| formula | space group | case | experiment | method | remark | computed band gap Eg [eV] |
|---|---|---|---|---|---|---|
| B1 silver monochloride(0 0 1) slab | - | 21.8 Å film | bulk AgCl (Fm-3m): band gap = 3.2 eV (298 K) | PW91 | - | 1.2 |
| HfSnSi2O8 | Imm2, no. 44 | - | - | PBE0@PBE | - | 5.5 |
| Na2CdCl4 | Pbam | - | - | GLLB-SC | - | 6.5 |
| ZnGa2S4 | R-3m | - | - | r²SCAN+D3(BJ) | - | 1.6 |
| Al2PSb | Cm | - | - | PBE0@PBE | - | 1.7 |
| In2Al2AsP2Sb | Pm | - | - | DFT (PBE) | - | 0.4 |
| InAl4P3As2 | Cm | (010) surface, 6.0 Å film | - | DFT (PBE) | - | 0.5 |
| Al2CS(11-20) slab | R3m, no. 160 | 6.8 Å film | - | DFT-LDA | doubtful: the gap is so narrow that the bands may be crossed or inverted | 0.1 |